Simulation summary

perovskite CaTiO3 with 1 Mg for Ti and 1 O vacancy in 8 formula units (lowest arrangement found, stress-free, space group P1, pseudocubic axes a ≤ b ≤ c) was studied in DFT-LDA (remark: the same calculation in r2SCAN+rVV10 missed its lab check; the cell is polar, so this may be a frozen ferroelectric's response), where its wavenumber of the soft transverse optical phonon polarised along a equals 112 cm^-1, its wavenumber of the soft transverse optical phonon polarised along b equals 91 cm^-1, its soft-mode frequency ωs in the c direction equals 55 cm^-1, its a-axis soft-mode contribution normalized to the a-axis ionic dielectric constant equals 0.18, its soft-mode fraction of the ionic dielectric tensor component ε_ion,bb equals 0.14 and its fractional soft-mode contribution to ε_ion along c equals 0.29. Within r2SCAN+rVV10, a Si atom (in CH3Cl2Si; bonded to C and 2 Cl, and to Cu of the surface) of reacted SiMeCl3 (split into CH3Cl2Si (on Cu) and Cl (on Cu)) on bare Cu(111) (coverage 1.14 per nm²) (remark: other products may be lower) is found to have a bond length d(Si-C) of 1.86 angstrom, a Si-Cl bond length (min) of 2.10 angstrom, a Si-Cl bond length (max) of 2.16 angstrom, a d(Si–Cu_surf) of 2.25 angstrom and a vertical distance above the highest heavy atom of the adsorbate-free surface of 2.2 angstrom. Within one-shot HSE06 on r2SCAN+rVV10 orbitals and geometries, a free-standing (110) slab of tetragonal (P42/nmc) HfO₂ with 6 cation layers (3.6 × 3.6 × 5.2 Å cell setting, +3% equibiaxial strain, adsorbate-free, no symmetry breaking allowed) (remark: not checked against measurements; keeps its phase only while its symmetry is held; the k-mesh can miss a band edge) is found to have an average bulk-based EA of the two surfaces of 2.44 eV. The band of the skeletal bend at N bonded to two C, Hf and Ru (mixed with the rock of CH3 bonded to N; the higher in wavenumber of 2 such; 2 modes per cell) at the reacting site after the step Hf(NMe2)4 → Hf(NMe2)3* + NMe2* on clean Ru(0001) surface (slab model with a cell area of 1.0 nm²) was studied in r2SCAN+rVV10 (remark: the product may have lower forms), where its share of the assigned vibration in the band equals 34 %. Within HSE06 on r2SCAN+rVV10 geometries, SrTiO₃ (perovskite, 8 f.u. cell, 3 Ca in place of Sr) (one quasi-random cell, stress-free, space group Pm) (remark: not checked against measurements) is found to have a computed E_gap of 3.73 eV. Within r2SCAN-D4//ωB97X-D3(BJ), the gas-phase ion-pair formation e⁻ + Ti(OMe) → Ti⁺ + OCH3⁻ + e⁻ (remark: not checked against measurements; a ground state's spin is unsure) is found to have a thermodynamic threshold (T = 0 K) of 9.25 eV. C on Al's site next to interstitial O in alpha-Al2O3 (R-3c) (charge 0, spin 1/2, about C1 symmetry, nucleus: O with 1 C at 1.20 Å, part of the defect, 1.84 Å from the atom with the most spin) was studied in r2SCAN on HSE06 geometries (remark: this charge is never the stable one; in a test radical the isotropic part was over 25% off the all-electron value), where its ¹⁷O A_iso equals -131 MHz and its b(¹⁷O) in A∥ = a + 2b equals -48.1 MHz. Within B2GP-PLYP-D3(BJ)//ωB97X-D3(BJ), the gas-phase dissociation Mo(iPrCp)2H2 → Mo(iPrCp)2H + H (remark: not checked against measurements) is found to have a bond dissociation energy D_0 of 2.90 eV. Interstitial Mo in ferroelectric LiTaO3 (R3c) was studied in r2SCAN meta-GGA, where its Bader charge of the Mo atom in charge state 0 equals 1.14 e. Within PBE0-D3(BJ)//ωB97X-D3(BJ), BH₂(AsH₃)⁺ formation from gas-phase BH₃(AsH₃) (e⁻ + BH₃(AsH₃) → BH₂(AsH₃)⁺ + H + 2e⁻) (remark: not checked against measurements) is found to have a thermodynamic threshold (T = 0 K) of 10.55 eV. Within rev-vdW-DF2, a single Al adatom on TiN(111), with a full layer of O in the places of the next N (remark: the same calculation in r2SCAN+rVV10 missed its lab check on metal adatoms; an idealized termination) is found to have an Eb of the adatom relative to the free atom (negative = bound) of -3.562 eV. Within r2SCAN-D4//ωB97X-D3(BJ), gaseous SiF3Br (name: bromotrifluorosilane) (remark: this method's mean absolute error is over its lab check's limit) is found to have a vertical ionization energy of 11.99 eV. The reaction MoCp2H2 → C10H11Mo* + H* (by C-H scission; MoCp2H2 = bis(cyclopentadienyl)dihydridomolybdenum) at a full inhibitor layer of acetylacetone (enol) (bound by Hacac → C5H7O2* + ½ H2; 3.3 per nm²) on clean Mo(110) surface (1.54 nm² periodic slab model) was studied in optB88-vdW//r2SCAN+rVV10 (remark: not checked against measurements; a product has no bond to the surface, and might desorb), where its energy of the adsorbed products relative to the separated reactants equals 1.22 eV. Within transition-state theory on RPBE//r2SCAN+rVV10, the reaction SiH4(g) → SiH3* + H* (dissociative adsorption) at the two atoms of one dimer (bare Si and bare Si) on biaxially strained (+3.0%) clean Si(001)-(2×1) (2.51 nm² simulation cell) (remark: r2SCAN+rVV10 missed its lab check on barriers) is found to have a common logarithm of the barrier-crossing frequency per free site, in s⁻¹, from the gas at 1 Torr and 400 °C of 0.8, a common logarithm of the barrier-crossing frequency per free site, in s⁻¹, from the gas at 1 Torr and 600 °C of 1.3, a common logarithm of the barrier-crossing frequency per free site, in s⁻¹, from the gas at 1 Torr and 800 °C of 1.7 and a common logarithm of the barrier-crossing frequency per free site, in s⁻¹, from the gas at 1 Torr and 1000 °C of 2.0. A Zn atom (bonded to 4 O; 3.85 Å from the defect) at an O vacancy holding one H (charge -1; as H on metal; the missing O was bonded to 4 Zn; nearest metals Zn at 1.6 Å, Zn at 1.8 Å, Zn at 1.9 Å, Zn at 2.1 Å and Zn at 2.9 Å) in amorphous Ga-Zn oxide (Ga:Zn = 1:2) was studied in r2SCAN meta-GGA (remark: not checked against measurements; a learned potential made the glass; it may ionize in a larger cell; metals trap two of the electrons, and in HSE06 such forms are almost never as stable as charge +1; without the cell's charged background, about 0.2 eV higher per unit of positive charge; with the core hole its sign may differ), where its initial-state Zn 1s core-level binding energy shift relative to the Zn average in the defect-free film equals -0.04 eV and its ΔEB(Zn 1s, initial state) with respect to the same site in the defect-free cell equals 0.16 eV. A pair made of an O interstitial and a B atom occupying a C lattice site in 4H-silicon carbide (P6₃mc, No. 186) (4H polytype, charge +2, spin 1/2, on the quasi-cubic site of C, about Cs symmetry, nucleus: B with 1 O at 1.32 Å and 2 Si at 1.96 Å, part of the defect and with the most spin) was studied in HSE06 hybrid DFT, where its nuclear quadrupole coupling constant of ¹¹B equals 4.68 MHz, its asymmetry parameter η equals 0.16, its atomic spin population (Voronoi partitioning) equals 0.278 electrons, its atomic s spin population ρs (PAW sphere) equals 0.004 electrons and its p contribution to the site's PAW-sphere spin magnetisation equals 0.180 electrons. Within RPBE, Cu4 cluster adsorbed on clean RuAl(110) (adsorption only, no surface reaction) (remark: the same calculation in r2SCAN+rVV10 missed its lab check) is found to have an energy of the heaped or upright form less the flat-lying form of 0.81 eV. Within optB88-vdW//rev-vdW-DF2, the elementary step SiF₂N(CH₃)₂* + * → SiFN(CH₃)₂* + F* on CoSi₂(111) with Si termination (remark: the same calculation in rev-vdW-DF2 missed its lab check) is found to have a transition-state energy relative to the adsorbed reactant of 0.94 eV. gaseous GeOI2⁻ (doublet, anion of: diiodooxogermanium) was studied in ωB97X-D3(BJ), where its net atomic charge of germanium in the Hirshfeld scheme equals 0.15 e, its net atomic charge of oxygen in the Hirshfeld scheme equals -0.53 e, its charge on each iodine atom by Hirshfeld partitioning equals -0.31 e, its net Hirshfeld spin population at the Ge site equals 0.40, its net Hirshfeld spin population at the O site equals 0.23 and its per-atom I Hirshfeld spin population equals 0.19. An Al interstitial in zincite (zinc oxide) (chemical potentials referenced to the elemental phases) was studied in HSE06 hybrid DFT (remark: a lower state may be missing; not checked against measurements), where its defect formation energy at mid-gap equals -2.41 eV, its ground-state defect charge for EF − EV = Eg/2 equals 3 e and its formation energy (charge +3, Fermi level at VBM) equals -6.22 eV. Li2AuIn (F-43m) (r2SCAN structure) was studied in HSE06 + Boltzmann transport with a constant mean free path (remark: not checked against measurements), where its [ρ(B) − ρ(0)]/ρ(0) (orbital, B ⊥ J, mean of three axes, Bλ = 100 T nm) equals 0.42 %, its [ρ(B) − ρ(0)]/ρ(0) (orbital, B ⊥ J, mean of three axes, Bλ = 1000 T nm) equals 17 %, its longitudinal orbital MR (three-axis average, field × mean free path = 100 T nm) equals 0.31 % and its longitudinal orbital MR (three-axis average, field × mean free path = 1000 T nm) equals 9.6 %. Ni(CH₂CHCH₂)₂(ads) → Ni(CH₂CHCH₂)(ads) + CH₂CHCH₂(ads) on mixed-terminated (Al/Ni) NiAl(110) was studied in r2SCAN+rVV10//rev-vdW-DF2 (remark: the same calculation in rev-vdW-DF2 missed its lab check), where its transition-state energy relative to the adsorbed reactant equals 0.22 eV and its apparent activation energy relative to the gas-phase reactant equals -0.87 eV. An In atom (bonded to 6 O; 3.67 Å from the defect) at an O vacancy (charge +2; the missing O was bonded to 2 In and 1 Ga; nearest metals In at 2.4 Å, In at 2.5 Å, Ga at 3.0 Å, In at 3.2 Å and Ga at 3.4 Å) in amorphous In-Ga oxide (In:Ga = 3:1) was studied in HSE06 on r2SCAN geometries (remark: such values missed their lab check, which had only other elements; a learned potential made the glass; the sign means little, as η is near 1), where its ¹¹⁵In quadrupolar coupling constant C_Q equals -221 MHz. Within DFT-LDA, a 5-layer stack of WSe2 in AbA BcB CbC BcB AbA stacking (atomic planes listed from the bottom, A/B/C for anions and a/b/c for cations) (remark: not checked against measurements) is found to have an atom-averaged electrostatic potential of layer 2 minus that of layer 1 (counting from the bottom) of -50.8 mV, an atom-averaged electrostatic potential of layer 3 minus that of layer 2 (counting from the bottom) of -1.4 mV, an atom-averaged electrostatic potential of layer 4 minus that of layer 3 (counting from the bottom) of 1.4 mV and an atom-averaged electrostatic potential of layer 5 minus that of layer 4 (counting from the bottom) of 50.8 mV.